DFT results

1. TiVO₄ (P-42₁m, tetragonal), +1.5% biaxial strain in the (100) plane: MACE-MPA-0 (machine-learned potential) volume 10.7 Å³/atom